First-principles data

## MgZnPt2O6 in R3, No. 146
HSE06 results
calculated smallest valence-to-conduction band separation at the same k-point: 3.72 eV

## (H3O)H2SO4(HSO4)·H2O in P1, No. 1, without spin polarization
r2SCAN results
calculated smallest valence-to-conduction band separation at the same k-point: 6.40 eV

## Na2SbO3 in C2/m, No. 12
r2SCAN results
calculated smallest valence-to-conduction band separation at the same k-point: 2.21 eV

## MgCdGe2P4 in I-4, No. 82
HSE06 results
calculated smallest valence-to-conduction band separation at the same k-point: 2.15 eV